PBE gives ThCr2Si2-type BaPd$_{2}$As$_{2}$ (remark: doubtful: it includes the strain energy of another functional's geometry) an energy of formation of -0.77 eV per atom.

optB88-vdW gives the (11$\bar{2}$0) facet of ilmenite NaSbO$_{3}$ in No. 148 (8.0 Å thick film) (remark: doubtful: it includes the strain energy of another functional's geometry) a surface energy of 1.16 J/m².